* free-standing (110) thin film of cubic zinc blende ZnO (space group F-43m), 10 cation layers thick, indices based on a 4.5 × 4.5 × 4.5 Å unit cell, 2×2 supercell, coverage of 3 HF per 58 Å² on each side: r2SCAN+rVV10 (remark: not checked against measurements) layer-averaged bond length for cation layer 1 (layer 1 outermost, both faces averaged) 2.012 Å, layer-averaged bond length for cation layer 2 (layer 1 outermost, both faces averaged) 1.966 Å, layer-averaged bond length for cation layer 3 (layer 1 outermost, both faces averaged) 1.969 Å, layer-averaged bond length for cation layer 4 (layer 1 outermost, both faces averaged) 1.968 Å, layer-averaged bond length for cation layer 5 (layer 1 outermost, both faces averaged) 1.969 Å